According to HSE06, Br6CaSr2 (space group Pbcn, #60) has a theoretical band gap of 5.85 eV.
At the PBE level, Pt3V (space group P63/mmc, #194) (nonmagnetic calculation) shows a theoretical band gap of 0.00 eV.
According to HSE06, La2Rb3Sb3 (space group Pmmn, #59) has a theoretical band gap of 1.00 eV.
At the r2SCAN level, Cu3O5Sr2 (space group Cmmm, #65) shows a theoretical band gap of 0.60 eV.
At the r2SCAN level, IrMnSc2 (space group Fm-3m, #225) shows a theoretical band gap of 0.00 eV.
At the r2SCAN level, AgC (space group P-6m2, #187) shows a theoretical band gap of 0.75 eV.
At the r2SCAN level, NOPa (space group F-43m, #216) shows a theoretical band gap of 2.41 eV.
At the HSE06 level, Ag3S4Ta (space group P-43m, #215) shows a theoretical band gap of 2.78 eV.
According to HSE06, Br6Se3W (space group P-3, #147) has a theoretical band gap of 0.62 eV.
At the HSEsol level, AlCuN4Si2 (space group I-4, #82) shows a theoretical band gap of 3.52 eV.
At the r2SCAN level, CoNiPt3Cu (space group P-6) shows a theoretical band gap of 0.00 eV.
According to r²SCAN+rVV10, F4FeH4N (space group I-4c2, #120) has a theoretical band gap of 2.51 eV.
At the r2SCAN level, GdIrNiSi2 (space group I-4m2, #119) shows a theoretical band gap of 0.00 eV.
At the HSE06 level, ClI5PtTl2 (space group P21, #4) shows a theoretical band gap of 1.40 eV.
At the DD-r²SCANH with spin-orbit coupling level, O4RhSb (space group I41md, #109) shows a theoretical band gap of 2.15 eV.
According to r²SCANh, thallium molybdate (space group R3, #146) has a theoretical band gap of 4.53 eV.
At the r2SCAN level, Fe2MnN3 (space group I-4m2, #119) shows a theoretical band gap of 0.00 eV.
According to HSE06, strontium hexafluorozirconate (space group Fm-3m, #225) has a theoretical band gap of 9.34 eV.
According to HSE06, F4LuRb (space group Cmcm, #63) has a theoretical band gap of 8.08 eV.
At the HSE06 level, I2Te2Th (space group C2/m, #12) shows a theoretical band gap of 1.53 eV.
At the r2SCAN level, BMgRh3 (space group Pm-3m, #221) shows a theoretical band gap of 0.00 eV.
According to r²SCAN+U+rVV10, BrCl2Mo (space group Cmcm, #63) has a theoretical band gap of 3.26 eV.
At the r2SCAN level, Ba2ZnBi2 (space group Ibam) shows a theoretical band gap of 0.41 eV.
At the HSEsol level, AgBrCl (space group C2/m, #12) shows a theoretical band gap of 2.06 eV.